DFT results

crystal; space group; system; functional; remark; result
Ba2InO3Cl; P4/nmm, no. 129; -; r2SCAN meta-GGA; -; ΔE_f -2.59 eV atom⁻¹
La2NbAsO8; I-4m2, no. 119; (100) biaxial strain, ε_∥ = +2%, ε_⊥ = 0; GGA-PBEsol; -; "strain energy 11.29 meV per atom; average in-plane stress (tensile positive) 5.508 GPa"
TiAgCo4; F-43m, no. 216; -; GGA-PBEsol; doubtful; ΔE_f -0.07 eV atom⁻¹
LiHg2TlSe2S2; C2, no. 5; -; GAM; -; atomic volume 28.9 Å^3/atom
Y2Sc2SeS3; Pm; -; SCAN; doubtful: it includes the strain energy of another functional's geometry; ΔE_f -2.08 eV atom⁻¹
Ga2Al2AsSb3; P3m1, no. 156; biaxially strained by +1% in the (11-20) plane; PET-MAD-S 1.6 (machine-learned potential); -; atomic volume 28.1 Å^3/atom
Mg3AlGaSe6; R3m, no. 160; uniaxial [1-100] strain of +1.5%; PET-OMAD-S+D3(BJ) (machine-learned potential); -; lowest zone-centre optic mode frequency (negative when imaginary) 16.25 1/cm
CuAl3As2Se2; P-4m2, no. 115; -; DFT-LDA; without LO-TO splitting; ω_max(Γ) 401 1/cm
SrMoF6; P312, no. 149; biaxially strained by -0.8% in the (11-20) plane; GGA-PBEsol; -; lowest zone-centre optic mode frequency (negative when imaginary) -55.18 1/cm
Zr6Al2GaC3; C2/m; -; GGA-PBEsol; without LO-TO splitting; ω_max(Γ) 594 1/cm
Pd5Ag3; Cmmm, no. 65; -; PET-OMAD-S (machine-learned potential); -; lowest zone-centre optic mode frequency (negative when imaginary) 90.32 1/cm
PbSi3CGe3; Pmm2, no. 25; -; HSE06 hybrid DFT; -; atomic volume 20.2 Å^3/atom